compound & symmetry & theory & result \\
\hline
TaAlGe & C2/c, no. 15 & DFT-r2SCAN & formation energy -0.21 eV per atom \\
V₂Pd₈Sb & C2/m, no. 12 & DFT-r2SCAN & largest spin moment within a sphere 1.72 μB \\
C₁₈H₁₈Bi₂Br₆S₄ & P1̄, no. 2 & DFT-HSE06 & calculated band gap 3.01 eV \\
Sr₃Ag₂In & P4/mmm, no. 123 & DFT-r2SCAN & interband ε2 (3 eV) 6.5; interband ε2 (5 eV) 4.0 \\
C₅H₁₀N₂O & Cc, no. 9 & r2SCAN+rVV10 & electron effective mass 3.40 electron masses \\
PdCu₅ & Amm2, no. 38 & DFT-r2SCAN & mean Bader basin volume (Pd) 15.2 Å³; mean Bader basin volume (Cu) 11.5 Å³ \\
CaLaO2(O2) & Cm & DFT-r2SCAN & field gradient Vzz (Ca) 1.88 ×10²¹ V/m²; field gradient's asymmetry (Ca) 0.21; quadrupole coupling size (Ca) 1.86 MHz; highest NQR line (Ca) 0.396 MHz; field gradient Vzz (La) 5.33 ×10²¹ V/m²; field gradient's asymmetry (La) 0.08 \\
Ti₄FeCu & P4/mmm, no. 123 & DFT-r2SCAN & colour CIELAB (L*) 81; colour CIELAB (a*) 0.00; colour CIELAB (b*) 3; colour CIELAB (C*) 3 \\